Simulation summary

r²SCAN+rVV10 predicts that a Cl atom (bonded to H, and to Si of the surface) of intact adsorbed HCl on bare β-Si3N4 (10-10) surface (adsorbate coverage of 0.76 per nm²) (remark: at best metastable, as a reacted form is lower) has a bond length Cl-H of 1.30 Å, a bond length Cl-Si (to the surface) of 2.48 Å and a height above the adsorbate-free surface's top heavy atom of 2.5 Å.